Simulation summary

## atomic I adlayer on Al-terminated θ-CuAl$_{2}$(001), A = 1.46 nm²
r²SCAN+rVV10//rev-vdW-DF2 results
remark: not checked against measurements
average formation energy per adsorbed species at 0.7 per square nanometre, relative to I2 in the gas phase: -1.77 eV
average formation energy per adsorbed species at 1.4 per square nanometre, relative to I2 in the gas phase: -1.88 eV
average formation energy per adsorbed species at 2.7 per square nanometre, relative to I2 in the gas phase: -1.87 eV
average formation energy per adsorbed species at 4.1 per square nanometre, relative to I2 in the gas phase: -1.87 eV
average formation energy per adsorbed species at 4.8 per square nanometre, relative to I2 in the gas phase: -1.86 eV
average formation energy per adsorbed species at 5.5 per square nanometre, relative to I2 in the gas phase: -1.83 eV

## adlayer of atomic Ir on Ir(211), A = 1.09 nm²
rev-vdW-DF2 results
remark: not checked against measurements
average formation energy per adsorbed species at 0.9 per square nanometre, referred to solid iridium: 0.52 eV
average formation energy per adsorbed species at 5.5 per square nanometre, referred to solid iridium: 0.03 eV
average formation energy per adsorbed species at 11.0 per square nanometre, referred to solid iridium: 0.04 eV
average formation energy per adsorbed species at 16.4 per square nanometre, referred to solid iridium: 0.03 eV
average formation energy per adsorbed species at 18.3 per square nanometre, referred to solid iridium: 0.28 eV

## adlayer of atomic Si on Si-terminated tetragonal WSi2(112), A = 1.24 nm²
RPBE//rev-vdW-DF2 results
remark: not checked against measurements
mean energy of formation per adsorbate from SiH$_{4}$(g) and H$_{2}$(g) at 0.8 per nm²: 0.05 eV
mean energy of formation per adsorbate from SiH$_{4}$(g) and H$_{2}$(g) at 2.4 per nm²: 0.06 eV
mean energy of formation per adsorbate from SiH$_{4}$(g) and H$_{2}$(g) at 4.8 per nm²: 0.03 eV
mean energy of formation per adsorbate from SiH$_{4}$(g) and H$_{2}$(g) at 12.1 per nm²: 0.14 eV

## an adlayer of SiF on Si-terminated CoSi2(111), 1.12 nm² cell
RPBE//rev-vdW-DF2 results
remark: not checked against measurements
E$_{f}$/adsorbate (mean) at 11.7 per nm², gas references HF, SiH$_{4}$ and H$_{2}$: -0.83 eV